{"compound": "TiSSe", "system": "sheet", "method": "rev-vdW-DF2", "remark": "doubtful", "vacuum work function [eV]": 5.7}